Simulation summary

MoCrLa₂O₈ in C2 was studied in PBEsol+U, where its largest local spin magnetic moment μ_spin equals 1.980 Bohr magnetons.
Within hybrid DFT (HSE06), InGa2AlSb4 in P-42m (+1% biaxial strain in the (001) plane) is found to have a calculated minimum direct band gap of 0.619 eV, a total energy per atom referenced to zero strain of 1.558 meV per atom and an average in-plane stress (σ_xx + σ_yy)/2 (tensile > 0) of 0.809 GPa.
Within DFT (r2SCAN), GeSi3C4 in P-4m2 is found to have an a of 3.118 Å, a c lattice constant of 8.812 Å, a calculated density of 3.971 g/cm3, an average nearest-neighbour interatomic distance of 1.900 Å, a shortest center-to-vertex distance in the Ge coordination polyhedron of 1.957 Å and a longest center-to-vertex distance in the Ge coordination polyhedron of 1.957 Å.
TaLaO₄ in Cmc2₁ ([010] axis strained uniaxially by +2%) was studied in DFT-PBEsol, where its total energy per atom referenced to zero strain equals 1.810 meV per atom and its uniaxial stress σ (positive in tension) equals 2.139 GPa.
Within HSE06+D3(BJ), CuO2F6 in P-1 (at 1 GPa) is found to have a lowest Γ-point phonon frequency excluding acoustic modes (imaginary reported as negative) of 50.06 cm⁻¹.
Within hybrid DFT (HSE06), SnPS₃ in R-3 is found to have a calculated minimum direct band gap of 2.379 eV.
CsTl2NbSe4 in I-42m was studied in AM05, where its directional harmonic mean hole mass ⟨1/m_h*⟩⁻¹ equals 0.584 m_e.
Be₂SrP₂ in P-3m1 was studied in DFT (r2SCAN), where its formation energy per atom equals -0.80 eV per atom.
Within DFT (r2SCAN), CdMg3Te4 in R3m (remark: without LO-TO splitting) is found to have a highest-frequency Γ mode without LO–TO splitting of 277 cm⁻¹.
Within PET-MAD-S 1.6 (machine-learned potential), Zr₂BaAs₂ in I4/mmm is found to have a Hill-averaged shear modulus G_H of 22.93 GPa, a VRH Young's modulus of 60.28 GPa, a single-crystal elastic constant C11 of 97.55 GPa, a single-crystal elastic constant C12 of 33.48 GPa, a single-crystal elastic constant C13 of 37.49 GPa and a single-crystal elastic constant C33 of 77.83 GPa.
ordered MgS₀.₈Te₀.₂ in R3m was studied in DFT-PBEsol, where its directional harmonic mean hole mass ⟨1/m_h*⟩⁻¹ equals 0.443 m_e, its Hill-averaged shear modulus G_H equals 15.80 GPa, its VRH Young's modulus equals 43.01 GPa, its single-crystal elastic constant C11 equals 76.42 GPa and its single-crystal elastic constant C12 equals 43.11 GPa.
ordered In₀.₃₇₅Ga₀.₆₂₅P₀.₂₅As₀.₇₅ in R3m (+0.8% isotropic strain within the (0001) plane) was studied in DFT (r2SCAN), where its lowest Γ-point phonon frequency excluding acoustic modes (imaginary reported as negative) equals 27.54 cm⁻¹.
Mg₂AgCa₃ in P4/mmm was studied in MACE-MPA-0 (machine-learned potential), where its formation energy per atom equals -0.16 eV per atom.
Within DFT-PBEsol, Ru₂TaV₃ in P4/mmm (remark: without LO-TO splitting) is found to have a highest-frequency Γ mode without LO–TO splitting of 289 cm⁻¹.
AlZr₂ in I4/mcm was studied in AM05, where its volume per atom equals 20.4 Å3/atom.
Sr₄Sb₂O in I4mm was studied in DFT-PBEsol (remark: doubtful), where its orientationally averaged electronic relative permittivity ε_r,∞ equals 8.687 and its isotropically averaged refractive index n(λ → ∞) equals 2.947.